Computed values

With r2SCAN meta-GGA, we obtain for a neutral Sr vacancy in Sr2ScRuO6 in R-3 (30-atom cell) (remark: not the ground state; doubtful) a net magnetic moment of the simulation cell (spin only) of 7 Bohr magnetons. With HISS+SOC, we obtain for the (1 0 1) face of Cl4 Cs2 I2 Te1 in I4/mmm, tetragonal (slab thickness = 6.3 Å) an electron affinity (EA) of 3.46 eV. Calculations on Cl6 Pd1 Tl2 in Fm-3m, cubic with MACE-MPA-0 (machine-learned potential) yield an aggregate compressional wave velocity VP of 2.172 km/s, a vt (polycrystal) of 1.121 km/s and a Debye temperature from elastic wave velocities of 123.5 K. Calculations on Mg incorporated on the Mo sublattice (MgMo) in molybdenum hemicarbide in P-31m, trigonal (1-in-18 replacement) with r2SCAN+rVV10 yield an electronic density of states near the Fermi level (within about 0.4 eV) of 0.545 states/eV per atom. With optB88-vdW, we obtain for the (1 0 0) face of Co5 Ti1 in Cmmm, orthorhombic (slab thickness = 3.5 Å) (remark: doubtful) a net magnetic moment μ of 1.07 μB per atom. Calculations on La incorporated on the Nb sublattice (LaNb) in rock salt niobium(IV) carbide (1-in-27 replacement) with PET-OMAD-S (machine-learned potential) yield a substitution energy E_sub of 3.78 eV. Calculations on a neutral missing Ga atom (VGa) in Al6 Ga2 Sr1 in P4/mmm, tetragonal (cell size N_atoms = 36) with r2SCAN meta-GGA (remark: doubtful) yield an electronic density of states near the Fermi level (within about 0.4 eV) of 0.374 states/eV per atom. Calculations on the (1 0 0) face of silver(I) selenide in Pnma, orthorhombic (slab thickness = 10.5 Å) with r2SCAN meta-GGA (remark: doubtful: the cells may differ in a second way, such as a distortion that only some of them made, so their differences needn't come from the stated change) yield an E_surf of 0.31 J/m^2.